Within DFT (PBEsol), As4Fe3Na4Zn [Pmm2] is found to have a DOS near EF (about ±0.4 eV) of 0.622 states/eV per atom, a spin polarization around the Fermi energy of -34.61 % and a max. atomic spin moment ms of 2.672 Bohr magnetons.
Within optB86b-vdW, Ag2Na [P6/mmm] is found to have a DOS near EF (about ±0.4 eV) of 0.266 states/eV per atom.
A V_Si[0] center in C3GeSi4 [P-43m] (32-atom host supercell) was studied in DFT (PBE) (remark: doubtful), where its DOS near EF (about ±0.4 eV) equals 0.137 states/eV per atom.
HfZrNb2O8 [P422] was studied in DFT (PBE) (remark: doubtful), where its DOS near EF (about ±0.4 eV) equals 0.537 states/eV per atom.
Within DFT-LDA, a Ge_i[0] center in CGe7 [P-3m1] (48-atom host supercell) is found to have a DOS near EF (about ±0.4 eV) of 0.140 states/eV per atom.
Ir2PtCuAl4 [Pm] was studied in DFT (PBE), where its DOS near EF (about ±0.4 eV) equals 0.455 states/eV per atom.
Within DFT-LDA, a neutral Se vacancy (next to 3 Ta) in TaSnSe4 [P-3m1] (24-atom cell) is found to have a DOS near EF (about ±0.4 eV) of 0.289 states/eV per atom.
A neutral P-on-Mo antisite (site 2 of 2) in MoP [P63/mmc] (32-atom cell) was studied in DFT (PBEsol), where its DOS near EF (about ±0.4 eV) equals 0.426 states/eV per atom.
ordered TiSi0.5Ge0.5 [Pmmm] (with -1.2% equibiaxial strain parallel to (100) in the ordered crystal's frame) was studied in r2SCAN meta-GGA, where its DOS near EF (about ±0.4 eV) equals 0.568 states/eV per atom.
Within vdW-DF2, a V_Ir[0] center in Cu2Ir [P-3m1] (-1.5% equibiaxial strain in (0001) ∥ cubic {111}, supercell size: 27 atoms) is found to have a DOS near EF (about ±0.4 eV) of 0.628 states/eV per atom.
Within DFT (PBEsol), a Sb_Co[0] center (12-fold site) in Co2Sb [P4/nmm] (24-atom host supercell) is found to have a DOS near EF (about ±0.4 eV) of 1.264 states/eV per atom and a max. atomic spin moment ms of 0.889 Bohr magnetons.
Ni4GeSi3 [Pm] was studied in DFT (PBE), where its DOS near EF (about ±0.4 eV) equals 0.281 states/eV per atom.
Within DFT (PBE), an Ag_Ni center in CuAl2-type NiZr2 (doped with 12.5% silver) is found to have a DOS near EF (about ±0.4 eV) of 1.204 states/eV per atom.
A V_Pt[0] center in L11 PdPt (32-atom host supercell) was studied in DFT (PBE) (remark: doubtful), where its DOS near EF (about ±0.4 eV) equals 1.520 states/eV per atom.
A substitutional vanadium impurity at the W site in NbSe2Te2W [P3m1] (on 1 of 4 sublattice sites) was studied in DFT (PBE) (remark: doubtful), where its DOS near EF (about ±0.4 eV) equals 0.582 states/eV per atom.
Within PBE+D3(BJ), HfSTe [P3m1] is found to have a DOS near EF (about ±0.4 eV) of 0.211 states/eV per atom.
Within AM05, a V_Na[0] center in InLi4Na2Sb [R-3m] (32-atom host supercell) is found to have a DOS near EF (about ±0.4 eV) of 0.332 states/eV per atom.
Within DFT (PBEsol), Al2GaInSe6 [R3] (remark: doubtful) is found to have a DOS near EF (about ±0.4 eV) of 0.026 states/eV per atom.
Within DFT-LDA, a Si_Ir center in CdI2-type iridium ditelluride (on 1 of 9 sublattice sites) is found to have a DOS near EF (about ±0.4 eV) of 0.475 states/eV per atom.
A B_i[0] center in O4TiV [Cmmm] (24-atom host supercell) was studied in DFT-LDA, where its DOS near EF (about ±0.4 eV) equals 0.452 states/eV per atom, its spin polarization around the Fermi energy equals 56.73 %, its total spin moment ms of the cell equals 6.934 Bohr magnetons and its max. atomic spin moment ms equals 1.079 Bohr magnetons.
A P_S center in Pt2SSe2Te [P3m1] (on 1 of 4 sublattice sites) was studied in rev-vdW-DF2, where its DOS near EF (about ±0.4 eV) equals 0.288 states/eV per atom.
Heusler GeLiPd2 [Fm-3m] was studied in DFT (PBEsol), where its DOS near EF (about ±0.4 eV) equals 0.439 states/eV per atom.
Within DFT (PBE), RuCo2NiSi8 [P2/m] is found to have a DOS near EF (about ±0.4 eV) of 0.360 states/eV per atom.
A P_Ga[0] center (site 4 of 4) in Ga4In2PSb5 [Pm] (24-atom host supercell) was studied in DFT (PBEsol), where its DOS near EF (about ±0.4 eV) equals 0.155 states/eV per atom.
HfIrO8Ru2 [P2/m] was studied in DFT (PBE), where its DOS near EF (about ±0.4 eV) equals 0.579 states/eV per atom.
Within r2SCAN meta-GGA, a V_N[0] center in Cu2IN2Sc [P-6m2] (24-atom host supercell) is found to have a DOS near EF (about ±0.4 eV) of 0.456 states/eV per atom.
Within DFT-LDA, a neutral La interstitial in LaB6 [Pm-3m] (28-atom cell) is found to have a DOS near EF (about ±0.4 eV) of 0.232 states/eV per atom.
A V_C[0] center (next to 6 Ta) in C3HfTa2 [P-3m1] (24-atom host supercell) was studied in AM05, where its DOS near EF (about ±0.4 eV) equals 0.288 states/eV per atom.
Within DFT (PBEsol), Cd substituting for Bi in Laves phase CsBi2 [Fd-3m] (1 in 16) (remark: doubtful) is found to have a DOS near EF (about ±0.4 eV) of 0.366 states/eV per atom.
A P_Sn center (next to 1 Ge and 3 Sn) in ordered Sn0.25Ge0.75 [P3m1] (doped with 11.1% phosphorus) was studied in DFT (PBEsol), where its DOS near EF (about ±0.4 eV) equals 0.172 states/eV per atom.
Within r2SCAN meta-GGA, a Ru_Co center (site 2 of 2) in Co3NiSi8 [Cmmm] (on 1 of 6 sublattice sites) is found to have a DOS near EF (about ±0.4 eV) of 0.265 states/eV per atom.
A neutral O vacancy (next to 6 Mg) in Mg6CdFeO8 [P4/mmm] (32-atom cell) was studied in DFT (PBE) (remark: doubtful), where its DOS near EF (about ±0.4 eV) equals 0.182 states/eV per atom and its spin polarization around the Fermi energy equals -94.97 %.